zinc blende GaAs (F$\bar{4}$3m), As$_\text{Ga}$–V$_\text{Ga}$, charge 0, spin 1/2, about C1 symmetry, nucleus: As with 4 Ga at 2.45 to 2.48 Å, 4.05 Å from the atom with the most spin by r2SCAN on HSE06 geometries (remark: probably depends on the cell's size) → C$_Q$(⁷⁵As) 12.4 MHz, spin density integrated over the atom's Voronoi cell 0.048 electrons